First-principles data

interstitial O in amorphous InGaZnO4 of low density (5.24 g/cm³), at a site where it rests at charge 0 as a peroxide ion, with O bonded to Ga at 1.91 Å, Ga at 1.95 Å, and O bonded to In at 2.17 Å by r2SCAN (remark: a learned potential made the glass; not checked against measurements, and a related check on crystals missed; the RPA puts such levels lower in energy; one site in one model) → (0/2-) defect level below the bottom of the conduction band 0.84 eV